Holes in KPrPdO3 (C2/m) was studied in r2SCAN with spin–orbit coupling (remark: The undoped crystal's own electrons and holes change the coefficient by 10 μV/K or more up to 10¹⁸ per cm³ at 600 K and up to 10²⁰ at 900 K, and the second set's often at heavier doping and lower temperature too. Those values, of which some even have their sign reversed, hang on the gap, and on giving electrons and holes the same relaxation time. r2SCAN usually makes a gap too narrow. In the DFT code and without spin-orbit coupling, HSE06 gives these bands a gap of 2.33 eV), where its S (300 K, doping 1e+18 cm⁻³) equals 760 μV K⁻¹, its S (300 K, doping 1e+19 cm⁻³) equals 562 μV K⁻¹, its S (300 K, doping 1e+20 cm⁻³) equals 364 μV K⁻¹ and its S (300 K, doping 1e+21 cm⁻³) equals 168 μV K⁻¹.

Hole carriers in Na2U2SiO8F2 (I4_1/amd) was studied in HSE06 with spin–orbit coupling, where its S (300 K, doping 1e+18 cm⁻³) equals 564 μV K⁻¹, its S (300 K, doping 1e+19 cm⁻³) equals 368 μV K⁻¹, its S (300 K, doping 1e+20 cm⁻³) equals 192 μV K⁻¹ and its S (300 K, doping 1e+21 cm⁻³) equals 77 μV K⁻¹.

Conduction-band electrons in BaSrGeO4 (P2_12_12_1) was studied in r2SCAN with spin–orbit coupling, where its S (300 K, doping 1e+18 cm⁻³) equals -379 μV K⁻¹, its S (300 K, doping 1e+19 cm⁻³) equals -191 μV K⁻¹ and its S (300 K, doping 1e+20 cm⁻³) equals -57 μV K⁻¹.

Within r2SCAN with spin–orbit coupling, hole carriers in Ba3SnO4 (Pmn2_1) is found to have a S (300 K, doping 1e+18 cm⁻³) of 538 μV K⁻¹, a S (300 K, doping 1e+19 cm⁻³) of 341 μV K⁻¹, a S (300 K, doping 1e+20 cm⁻³) of 160 μV K⁻¹ and a S (300 K, doping 1e+21 cm⁻³) of 52 μV K⁻¹.

Hole carriers in Ba2ZrTiN4 (P4mm) was studied in HSE06 with spin–orbit coupling, where its S (300 K, doping 1e+18 cm⁻³) equals 536 μV K⁻¹, its S (300 K, doping 1e+19 cm⁻³) equals 340 μV K⁻¹, its S (300 K, doping 1e+20 cm⁻³) equals 165 μV K⁻¹ and its S (300 K, doping 1e+21 cm⁻³) equals 94 μV K⁻¹.

Electrons in MgSn(BO3)2 (R-3) was studied in HSE06 with spin–orbit coupling, where its S (300 K, doping 1e+18 cm⁻³) equals -454 μV K⁻¹, its S (300 K, doping 1e+19 cm⁻³) equals -260 μV K⁻¹, its S (300 K, doping 1e+20 cm⁻³) equals -98 μV K⁻¹ and its S (300 K, doping 1e+21 cm⁻³) equals -29 μV K⁻¹.

Holes in Ba2DyBiO6 (Fm-3m) was studied in DFT-HSE06, where its S (300 K, doping 1e+18 cm⁻³) equals 772 μV K⁻¹, its S (300 K, doping 1e+19 cm⁻³) equals 574 μV K⁻¹, its S (300 K, doping 1e+20 cm⁻³) equals 378 μV K⁻¹ and its S (300 K, doping 1e+21 cm⁻³) equals 195 μV K⁻¹.

Conduction-band electrons in NaHF2 (I4/mcm) was studied in HSE06 with spin–orbit coupling, where its S (300 K, doping 1e+18 cm⁻³) equals -419 μV K⁻¹, its S (300 K, doping 1e+19 cm⁻³) equals -227 μV K⁻¹ and its S (300 K, doping 1e+20 cm⁻³) equals -76 μV K⁻¹.

Within HSE06 with spin–orbit coupling, conduction-band electrons in Ag2GaAlSe4 (I-4) is found to have a S (300 K, doping 1e+18 cm⁻³) of -253 μV K⁻¹, a S (300 K, doping 1e+19 cm⁻³) of -92 μV K⁻¹ and a S (300 K, doping 1e+20 cm⁻³) of -25 μV K⁻¹.

Hole carriers in Ba3Sc2S6 (I4/mmm) was studied in HSE06 with spin–orbit coupling, where its S (300 K, doping 1e+18 cm⁻³) equals 479 μV K⁻¹, its S (300 K, doping 1e+19 cm⁻³) equals 280 μV K⁻¹, its S (300 K, doping 1e+20 cm⁻³) equals 92 μV K⁻¹ and its S (300 K, doping 1e+21 cm⁻³) equals 25 μV K⁻¹.

Conduction-band electrons in AgCuAl2Se4 (I-42m) was studied in r2SCAN with spin–orbit coupling, where its S (300 K, doping 1e+18 cm⁻³) equals -262 μV K⁻¹, its S (300 K, doping 1e+19 cm⁻³) equals -100 μV K⁻¹ and its S (300 K, doping 1e+20 cm⁻³) equals -27 μV K⁻¹.

Within HSE06 with spin–orbit coupling, conduction-band electrons in Fe2P-type Pd2Ge is found to have a S (300 K, doping 1e+18 cm⁻³) of 3 μV K⁻¹, a S (300 K, doping 1e+19 cm⁻³) of 3 μV K⁻¹, a S (300 K, doping 1e+20 cm⁻³) of 3 μV K⁻¹ and a S (300 K, doping 1e+21 cm⁻³) of 2 μV K⁻¹.